a (100)-oriented monoclinic Rb2GeB4O9 surface in P21 (O-terminated, with O beneath) was studied in DFT (r2SCAN), where its filled surface-state level above E_v equals 0.45 eV, its unoccupied surface-state depth (E_c − E_ss) equals 0.20 eV and its scalar surface stress ½ Tr f (positive if tensile) equals 0.5 N/m.
Within r2SCAN+rVV10, a (100)-oriented orthorhombic PbS surface in Pnma (S-terminated, with Pb beneath) is found to have a filled surface-state level above E_v of 0.40 eV, an unoccupied surface-state depth (E_c − E_ss) of 0.13 eV and a scalar surface stress ½ Tr f (positive if tensile) of 0.8 N/m.
Within DFT (r2SCAN), a (001)-oriented orthorhombic Ba(NO3)Cl surface in Pnma (O-terminated, with N beneath) is found to have a filled surface-state level above E_v of 0.17 eV and a scalar surface stress ½ Tr f (positive if tensile) of 0.6 N/m.
Within DFT (r2SCAN), a (010)-oriented orthorhombic Li2GeO3 surface in Cmc21 (O-terminated, with 2 Li beneath) is found to have a filled surface-state level above E_v of 0.27 eV and a scalar surface stress ½ Tr f (positive if tensile) of -0.6 N/m.
Within r2SCAN+rVV10, a (10-1)-oriented monoclinic Sr2ZnSbN surface in P21/m (Sb-terminated, with Sr beneath) is found to have a filled surface-state level above E_v of 0.22 eV, an unoccupied surface-state depth (E_c − E_ss) of 0.21 eV and a scalar surface stress ½ Tr f (positive if tensile) of -0.2 N/m.
Within r2SCAN+U, a (001)-oriented monoclinic Ba2CrO4 surface in P21/c (Ba-terminated, with O, pattern: 1 of 2 that end so beneath) is found to have a filled surface-state level above E_v of 0.12 eV and a scalar surface stress ½ Tr f (positive if tensile) of 0.5 N/m.
Within DFT (r2SCAN), a (110)-oriented TiO2-II surface (O-terminated, with Ti beneath) is found to have a filled surface-state level above E_v of 0.16 eV and a scalar surface stress ½ Tr f (positive if tensile) of -2.3 N/m.
a (100)-oriented cubic CaIn2O4 surface in Fd-3m (terminated by a half layer of Ca, with 2 O beneath) was studied in DFT (r2SCAN), where its filled surface-state level above E_v equals 0.35 eV and its scalar surface stress ½ Tr f (positive if tensile) equals 1.3 N/m.
a (01-11)-oriented trigonal Ca10(PO4)6Se surface in P-3 (terminated by a half layer of O, with a half layer of Ca, a half layer of O and O beneath) was studied in DFT (r2SCAN), where its filled surface-state level above E_v equals 0.28 eV, its unoccupied surface-state depth (E_c − E_ss) equals 0.74 eV and its scalar surface stress ½ Tr f (positive if tensile) equals -0.3 N/m.
a (001)-oriented triclinic SrGa2(P2O7)2 surface in P-1 (terminated by a half layer of SrGa, with O beneath) was studied in DFT (r2SCAN), where its filled surface-state level above E_v equals 0.21 eV, its unoccupied surface-state depth (E_c − E_ss) equals 0.88 eV and its scalar surface stress ½ Tr f (positive if tensile) equals 0.8 N/m.
Within DFT (r2SCAN), a (110)-oriented tetragonal GaRuSbO6 surface in P42nm (terminated by 3 O, with Ga2Ru2Sb2O6 beneath) is found to have a filled surface-state level above E_v of 0.45 eV, an unoccupied surface-state depth (E_c − E_ss) of 0.16 eV and a scalar surface stress ½ Tr f (positive if tensile) of 1.3 N/m.
Within DFT (r2SCAN), a (101)-oriented zircon ThGeO4 surface (Th-terminated, with 2 O beneath) is found to have a filled surface-state level above E_v of 0.36 eV, an unoccupied surface-state depth (E_c − E_ss) of 0.23 eV and a scalar surface stress ½ Tr f (positive if tensile) of 0.8 N/m.
a (110)-oriented monoclinic SrSnGeO5 surface in C2/c (O-terminated, with Sr beneath) was studied in DFT (r2SCAN), where its filled surface-state level above E_v equals 1.30 eV and its scalar surface stress ½ Tr f (positive if tensile) equals 2.2 N/m.
Within r2SCAN+rVV10, a (110)-oriented monoclinic C12H16CaK2N12O16 surface in C2/m (terminated by 2 H, with 2 O beneath) is found to have a filled surface-state level above E_v of 0.28 eV and a scalar surface stress ½ Tr f (positive if tensile) of 0.2 N/m.
Within r2SCAN+U, the (110) surface of BaVAs2O8 in P21/c (ending in Ba over O) is found to have a filled surface-state level above E_v of 0.17 eV, an unoccupied surface-state depth (E_c − E_ss) of 0.25 eV and a scalar surface stress ½ Tr f (positive if tensile) of 0.1 N/m.
Within r2SCAN+U, a (100)-oriented tetragonal Ba3Mo2O7 surface in I4/mmm (Ba3Mo2O7-terminated, with Ba3Mo2O7 beneath) is found to have a filled surface-state level above E_v of 0.31 eV and a scalar surface stress ½ Tr f (positive if tensile) of 1.0 N/m.
Within DFT (r2SCAN), a (101)-oriented tetragonal CaZnSbF surface in P4/nmm (Sb-terminated, with ZnF beneath) is found to have a filled surface-state level above E_v of 0.40 eV and a scalar surface stress ½ Tr f (positive if tensile) of 0.3 N/m.
Within DFT (r2SCAN), a (100)-oriented tetragonal SrCuTeF surface in P4/nmm (SrCuTeF-terminated, with SrCuTeF beneath) is found to have a filled surface-state level above E_v of 0.19 eV, an unoccupied surface-state depth (E_c − E_ss) of 0.20 eV and a scalar surface stress ½ Tr f (positive if tensile) of 0.1 N/m.
Within DFT (r2SCAN), a (01-12)-oriented rhombohedral BiCuF6 surface in R-3 (F-terminated, with 2 F beneath) is found to have a filled surface-state level above E_v of 0.11 eV, an unoccupied surface-state depth (E_c − E_ss) of 0.18 eV and a scalar surface stress ½ Tr f (positive if tensile) of 1.2 N/m.
The (110) surface of Zn4B6O12S in I-43m (ending in half a plane of B over 2 O) was studied in DFT (r2SCAN), where its filled surface-state level above E_v equals 0.92 eV, its unoccupied surface-state depth (E_c − E_ss) equals 0.31 eV and its scalar surface stress ½ Tr f (positive if tensile) equals -0.3 N/m.
The (100) surface of LaRhO3 in Pnma (ending in 2 O over La) was studied in DFT (r2SCAN), where its filled surface-state level above E_v equals 0.15 eV, its unoccupied surface-state depth (E_c − E_ss) equals 0.25 eV and its scalar surface stress ½ Tr f (positive if tensile) equals 0.9 N/m.
Within r2SCAN+U, the (001) surface of MnGeO3 in C2/c (ending in O over O and O) is found to have a filled surface-state level above E_v of 0.34 eV and a scalar surface stress ½ Tr f (positive if tensile) of 2.3 N/m.
A (010)-oriented surface of triclinic BiCoO(AsO4) in P-1 (terminated by a half layer of O, with Co beneath) was studied in r2SCAN+U, where its filled surface-state level above E_v equals 0.13 eV, its unoccupied surface-state depth (E_c − E_ss) equals 0.23 eV and its scalar surface stress ½ Tr f (positive if tensile) equals -0.5 N/m.
Within r2SCAN+rVV10, a (101)-oriented tetragonal AuAlSe2 surface in P42/m (Se-terminated, with AlSe beneath) is found to have a filled surface-state level above E_v of 0.21 eV, an unoccupied surface-state depth (E_c − E_ss) of 0.23 eV and a scalar surface stress ½ Tr f (positive if tensile) of 0.3 N/m.
Within DFT (r2SCAN), a (010)-oriented orthorhombic Li3PS4 surface in Pmn21 (Li2S2-terminated, with PS beneath) is found to have a filled surface-state level above E_v of 0.14 eV and a scalar surface stress ½ Tr f (positive if tensile) of 0.1 N/m.
Within r2SCAN+rVV10, a (111)-oriented triclinic Na2SO4·8H2O surface in P-1 (terminated by a half layer of O2H2, with NaH2 beneath) is found to have a filled surface-state level above E_v of 0.57 eV and a scalar surface stress ½ Tr f (positive if tensile) of 0.2 N/m.
The (100) surface of Rb8Fe2O7 in P21/c (ending in O over Rb) was studied in r2SCAN+U, where its filled surface-state level above E_v equals 0.35 eV, its unoccupied surface-state depth (E_c − E_ss) equals 1.12 eV and its scalar surface stress ½ Tr f (positive if tensile) equals 0.0 N/m.
The (112) surface of In2S3 in I41/amd (ending in half a plane of InS2 over InS2 and S) was studied in DFT (r2SCAN), where its filled surface-state level above E_v equals 0.22 eV and its scalar surface stress ½ Tr f (positive if tensile) equals 0.9 N/m.
a (20-1)-oriented monoclinic MgB2S4O16 surface in C2/c (terminated by 2 O, with O beneath) was studied in DFT (r2SCAN), where its filled surface-state level above E_v equals 1.03 eV and its scalar surface stress ½ Tr f (positive if tensile) equals 0.5 N/m.
The (110) surface of MnSc2O4 in Fd-3m (ending in half a plane of O over half a plane of Sc, half a plane of O and MnScO2) was studied in r2SCAN+U, where its filled surface-state level above E_v equals 1.04 eV, its unoccupied surface-state depth (E_c − E_ss) equals 0.17 eV and its scalar surface stress ½ Tr f (positive if tensile) equals -1.0 N/m.
Within DFT (r2SCAN), the (11-20) surface of BaGeF6 in R-3 (ending in F over F and F) is found to have a filled surface-state level above E_v of 0.21 eV and a scalar surface stress ½ Tr f (positive if tensile) of 0.6 N/m.
a (100)-oriented monoclinic La(SO4)Cl surface in P21/c (O-terminated, with SO beneath) was studied in DFT (r2SCAN), where its filled surface-state level above E_v equals 0.16 eV, its unoccupied surface-state depth (E_c − E_ss) equals 0.25 eV and its scalar surface stress ½ Tr f (positive if tensile) equals 0.7 N/m.